{"formula": "alpha-quartz silicon dioxide", "sg": "#154", "case": "(P_Si + H_i) complex, spin magnetic moments of 1 and 0 μB in charge states -1 and -2, respectively, metastable in charge state -1", "xc": "r2SCAN", "remark": "one charge is never the lowest (negative U); the pair isn't bound at some charges; such values missed their lab check", "Franck–Condon shift dFC in charge state -1, from the geometry of charge state -2 [eV]": 1.40, "HR factor, q = -1, starting at the q = -2 geometry": 48, "accepting-mode phonon energy ħΩ for charge state -1, along the -1/-2 configuration coordinate [meV]": 24, "Franck–Condon shift dFC in charge state -2, from the geometry of charge state -1 [eV]": 1.75, "HR factor, q = -2, starting at the q = -1 geometry": 53, "accepting-mode phonon energy ħΩ for charge state -2, along the -1/-2 configuration coordinate [meV]": 28}
{"formula": "cubic BAs", "sg": "F-43m", "case": "As on B's site next to interstitial H, charge -1, C3v symmetry, atom: the defect's H, with 1 As as neighbours", "xc": "r2SCAN", "Einstein wavenumber ν̃_E in the stiffest direction with the remaining atoms held fixed [1/cm]": 1848, "Einstein wavenumber along the intermediate principal axis (all other atoms fixed) [1/cm]": 974, "ν̃_E (softest axis, all other atoms fixed) [1/cm]": 974}